cubic platinum dialuminide (PtAl2) [Fm-3m], O_{i} defect, p(O2) = 1 bar, compound formation neglected by r2SCAN (remark: not checked against measurements; a lower, broken-up form of the interstitial isn't counted; beyond the dilute limit, so only a formal value) → log10 of the solubility in O atoms per host atom (100 °C) 19.2, log10 of the solubility in O atoms per host atom (400 °C) 9.1, log10 of the solubility in O atoms per host atom (800 °C) 4.4
tetragonal titanium aluminide (TiAl) [P4/mmm], O_{i} defect, p(H2O) = p(H2) = 1 bar, assuming no compound formation by RPBE on rescaled r2SCAN geometries (remark: not checked against measurements; run without spin, though r2SCAN would give the crystal moments; beyond the dilute limit, so only a formal value) → log10 of the solubility in O atoms per host atom (100 °C) 9.1, log10 of the solubility in O atoms per host atom (400 °C) 4.1, log10 of the solubility in O atoms per host atom (800 °C) 1.9
Co [P63/mmc], interstitial O, ferromagnetic, under 1 bar each of H2O and H2, if no compound forms by r2SCAN on rescaled RPBE geometries (remark: the same calculation in RPBE missed its lab check on heats of solution; this functional tends to overestimate metals' moments) → log10 of the solubility in O atoms per host atom (100 °C) -28.6, log10 of the solubility in O atoms per host atom (400 °C) -16.8, log10 of the solubility in O atoms per host atom (800 °C) -11.2
orthorhombic dinickel silicide (Ni2Si) [Pnma], O_{i} defect, p(O2) = 1 bar, compound formation neglected by RPBE on rescaled r2SCAN geometries (remark: not checked against measurements) → log10 of the solubility in O atoms per host atom (100 °C) -11.1, log10 of the solubility in O atoms per host atom (400 °C) -8.3, log10 of the solubility in O atoms per host atom (800 °C) -6.9
cubic copper (Cu) [Fm-3m], O_{i} defect, p(O2) = 1 bar, compound formation neglected by r2SCAN+rVV10 on rescaled r2SCAN geometries (remark: the same calculation in r2SCAN missed its lab check on heats of solution) → log10 of the solubility in O atoms per host atom (100 °C) -5.5, log10 of the solubility in O atoms per host atom (400 °C) -5.1, log10 of the solubility in O atoms per host atom (800 °C) -4.8
tetragonal copper dialuminide (CuAl2) [I4/mcm], O_{i} defect, p(H2O) = p(H2) = 1 bar, assuming no compound formation by r2SCAN+rVV10 on rescaled r2SCAN geometries (remark: not checked against measurements; beyond the dilute limit, so only a formal value) → log10 of the solubility in O atoms per host atom (100 °C) 22.0, log10 of the solubility in O atoms per host atom (400 °C) 11.1, log10 of the solubility in O atoms per host atom (800 °C) 6.2
TiAl3 [I4/mmm], interstitial O, under 1 bar each of H2O and H2, if no compound forms by r2SCAN+rVV10 on rescaled r2SCAN geometries (remark: not checked against measurements; beyond the dilute limit, so only a formal value) → log10 of the solubility in O atoms per host atom (100 °C) -0.9, log10 of the solubility in O atoms per host atom (400 °C) -1.2, log10 of the solubility in O atoms per host atom (800 °C) -1.1
cubic gold (Au) [Fm-3m], O_{i} defect, p(O2) = 1 bar, compound formation neglected by RPBE on rescaled r2SCAN geometries (remark: the same calculation in r2SCAN missed its lab check on heats of solution) → log10 of the solubility in O atoms per host atom (100 °C) -24.5, log10 of the solubility in O atoms per host atom (400 °C) -15.5, log10 of the solubility in O atoms per host atom (800 °C) -11.2
hexagonal ruthenium (Ru) [P63/mmc], vacancy-trapped oxygen, equilibrated vacancies, P_H2O = P_H2 = 1 bar, provided no compound phase forms by PBEsol on rescaled r2SCAN geometries (remark: not checked against measurements) → log10 of the solubility in O atoms per host atom (100 °C) -55.8, log10 of the solubility in O atoms per host atom (400 °C) -31.8, log10 of the solubility in O atoms per host atom (800 °C) -20.5
CoAl [Pm-3m], interstitial O, under 1 bar of O2, if no compound forms by r2SCAN (remark: not checked against measurements; run without spin, though r2SCAN would give the crystal moments) → log10 of the solubility in O atoms per host atom (100 °C) -6.3, log10 of the solubility in O atoms per host atom (400 °C) -5.3, log10 of the solubility in O atoms per host atom (800 °C) -4.8
Ti [P63/mmc], interstitial O, under 1 bar of O2, if no compound forms by PBEsol on rescaled r2SCAN geometries (remark: the same calculation in r2SCAN missed its lab check on heats of solution; beyond the dilute limit, so only a formal value) → log10 of the solubility in O atoms per host atom (100 °C) 73.8, log10 of the solubility in O atoms per host atom (400 °C) 38.8, log10 of the solubility in O atoms per host atom (800 °C) 22.6
hexagonal palladium silicide (Pd2Si) [P-62m], O_{i} defect, p(H2O) = p(H2) = 1 bar, assuming no compound formation by r2SCAN (remark: not checked against measurements) → log10 of the solubility in O atoms per host atom (100 °C) -24.7, log10 of the solubility in O atoms per host atom (400 °C) -14.3, log10 of the solubility in O atoms per host atom (800 °C) -9.3
cubic tungsten (W) [Im-3m], O_{i} defect, p(O2) = 1 bar, compound formation neglected by RPBE on rescaled r2SCAN geometries (remark: the same calculation in r2SCAN missed its lab check on heats of solution) → log10 of the solubility in O atoms per host atom (100 °C) -21.1, log10 of the solubility in O atoms per host atom (400 °C) -13.6, log10 of the solubility in O atoms per host atom (800 °C) -10.0
cubic AlSc [Pm-3m], O_{i} defect, p(H2O) = p(H2) = 1 bar, assuming no compound formation by PBEsol on rescaled r2SCAN geometries (remark: not checked against measurements; beyond the dilute limit, so only a formal value) → log10 of the solubility in O atoms per host atom (100 °C) 29.3, log10 of the solubility in O atoms per host atom (400 °C) 15.4, log10 of the solubility in O atoms per host atom (800 °C) 9.2
orthorhombic rhodium silicide (RhSi) [Pnma], O_{i} defect, p(H2O) = p(H2) = 1 bar, assuming no compound formation by PBEsol on rescaled r2SCAN geometries (remark: not checked against measurements) → log10 of the solubility in O atoms per host atom (100 °C) -39.3, log10 of the solubility in O atoms per host atom (400 °C) -22.8, log10 of the solubility in O atoms per host atom (800 °C) -15.1
Ag [Fm-3m], interstitial O, under 1 bar of O2, if no compound forms by r2SCAN (remark: this method missed its lab check on heats of solution) → log10 of the solubility in O atoms per host atom (100 °C) -5.6, log10 of the solubility in O atoms per host atom (400 °C) -5.0, log10 of the solubility in O atoms per host atom (800 °C) -4.7
cubic niobium (Nb) [Im-3m], vacancy-trapped oxygen, exposed to O2 gas at 1 bar, equilibrium vacancy population, compound formation suppressed by r2SCAN+rVV10 on rescaled r2SCAN geometries (remark: not checked against measurements; beyond the dilute limit, so only a formal value) → log10 of the solubility in O atoms per host atom (100 °C) 26.5, log10 of the solubility in O atoms per host atom (400 °C) 13.0, log10 of the solubility in O atoms per host atom (800 °C) 6.8
hexagonal zirconium (Zr) [P63/mmc], vacancy-trapped oxygen, equilibrated vacancies, P_H2O = P_H2 = 1 bar, provided no compound phase forms by r2SCAN (remark: not checked against measurements; a site further from the vacancy may bind it more; beyond the dilute limit, so only a formal value) → log10 of the solubility in O atoms per host atom (100 °C) 18.1, log10 of the solubility in O atoms per host atom (400 °C) 9.5, log10 of the solubility in O atoms per host atom (800 °C) 5.7
cubic ruthenium aluminide (RuAl) [Pm-3m], O_{i} defect, p(H2O) = p(H2) = 1 bar, assuming no compound formation by r2SCAN (remark: not checked against measurements) → log10 of the solubility in O atoms per host atom (100 °C) -19.8, log10 of the solubility in O atoms per host atom (400 °C) -11.9, log10 of the solubility in O atoms per host atom (800 °C) -8.0
cubic rhodium aluminide (RhAl) [Pm-3m], O_{i} defect, p(H2O) = p(H2) = 1 bar, assuming no compound formation by PBEsol on rescaled r2SCAN geometries (remark: not checked against measurements) → log10 of the solubility in O atoms per host atom (100 °C) -39.6, log10 of the solubility in O atoms per host atom (400 °C) -22.7, log10 of the solubility in O atoms per host atom (800 °C) -14.7
cubic platinum (Pt) [Fm-3m], O_{i} defect, p(H2O) = p(H2) = 1 bar, assuming no compound formation by RPBE on rescaled r2SCAN geometries (remark: the same calculation in r2SCAN missed its lab check on heats of solution; run without spin, though r2SCAN would give the crystal moments) → log10 of the solubility in O atoms per host atom (100 °C) -55.9, log10 of the solubility in O atoms per host atom (400 °C) -31.9, log10 of the solubility in O atoms per host atom (800 °C) -20.6
tetragonal Al3Ru2 [I4/mmm], O_{i} defect, p(O2) = 1 bar, compound formation neglected by r2SCAN (remark: not checked against measurements; beyond the dilute limit, so only a formal value) → log10 of the solubility in O atoms per host atom (100 °C) 11.0, log10 of the solubility in O atoms per host atom (400 °C) 4.1, log10 of the solubility in O atoms per host atom (800 °C) 0.9
Pd [Fm-3m], O trapped at a vacancy, vacancies in equilibrium, under 1 bar of O2, if no compound forms by RPBE on rescaled r2SCAN geometries (remark: not checked against measurements; run without spin, though r2SCAN would give the crystal moments) → log10 of the solubility in O atoms per host atom (100 °C) -20.2, log10 of the solubility in O atoms per host atom (400 °C) -12.8, log10 of the solubility in O atoms per host atom (800 °C) -9.3
cubic aluminum (Al) [Fm-3m], vacancy-trapped oxygen, exposed to O2 gas at 1 bar, equilibrium vacancy population, compound formation suppressed by RPBE on rescaled r2SCAN geometries (remark: not checked against measurements; beyond the dilute limit, so only a formal value) → log10 of the solubility in O atoms per host atom (100 °C) 29.4, log10 of the solubility in O atoms per host atom (400 °C) 14.6, log10 of the solubility in O atoms per host atom (800 °C) 7.8